| Compound | Space group | Case | Method | Magnetic moment per atom [μB per atom] |
|---|---|---|---|---|
| VSnS4 | C2/m | ultrathin sheet, 1 ML | HISS | 0.17 |